AlB2N2P (I-4m2), +3% uniaxial strain along [001], other dimensions held | DFT-r2SCAN | elastic strain energy: 10.35 meV per atom | tension-positive uniaxial stress: 12.12 GPa
BaNa₄Sb₂ (R-3m) | DFT-r2SCAN | softest optical mode frequency at q = 0 (negative if unstable): 58.42 cm-1 | direction-averaged optical dielectric constant: 7.851 | mean long-wavelength refractive index: 2.802